Calculated properties

We ran optB88-vdW//rev-vdW-DF2 on *CoH(PF3)2 → *Co(PF3)2 + *H on the Al/Co-terminated CoAl(110) facet (remark: the same calculation in rev-vdW-DF2 missed its lab check; the saddle has no imaginary mode on a rigid slab) and found that its activation barrier from the adsorbed reactant is 0.20 eV.